First-principles data

Ba$_{2}$SbVO$_{6}$ (Pm, no. 6) / DFT (PBE) / density of states at the Fermi level 0.192 states/eV per atom / spin polarisation near the Fermi level 74.99 % / largest spin moment on one atom 0.572 μB
FeNbTe$_{4}$ (P2/m, no. 10) / PET-OMat-S (machine-learned potential) (remark: doubtful: it includes the strain energy of another functional's geometry) / formation energy -0.20 eV per atom
ordered Mg$_{0.25}$Cd$_{0.5}$Hg$_{0.25}$Te (Cm, no. 8) / DFT (PBEsol) / volume 33.9 Å³ per atom
GaAl5As6 (Pmm2), -1.5% biaxial strain in the (001) plane / HSE06@PBE / calculated smallest direct gap 2.158 eV
ordered PbZr$_{0.5}$Ti$_{0.5}$O$_{3}$ (P4/mmm, no. 123) / DFT (PBE) / calculated smallest direct gap 1.706 eV
ordered Mg$_{0.5}$Zn$_{0.5}$O (P3m1, no. 156), -1.5% biaxial strain in the (0001) plane / PET-MAD-S 1.6 (machine-learned potential) / volume 11.6 Å³ per atom
Mn$_{2}$NiSn (Ama2, no. 40) / LAK / density of states at the Fermi level 0.753 states/eV per atom / spin polarisation near the Fermi level -47.07 % / largest spin moment on one atom 3.645 μB
Sc$_{6}$TiTe$_{2}$ (P-62m, no. 189), on the lattice of Sc6NiTe2 / DFT (PBEsol) / density of states within about 0.2 eV of the Fermi level 1.167 states/eV per atom / spin polarisation near the Fermi level -2.97 % / largest spin moment on one atom 0.486 μB
rock-salt TaN / AM05 (remark: doubtful) / mean Fermi velocity 9.757 10⁵ m/s
TiGe (F-43m, no. 216) / revTPSS / volume 24.2 Å³ per atom
TlGaSeTe (Fmmm, no. 69) / DFT (PBEsol) / longest distance from Se to its first shell of neighbours 2.457 Å
HfSeTe, 2D sheet / DFT (PBE) / mean distance to the nearest neighbour 2.753 Å / height between the outermost atoms 3.336 Å / lattice constant a 3.867 Å / mean distance from the Hf site to its 6 nearest neighbours 2.791 Å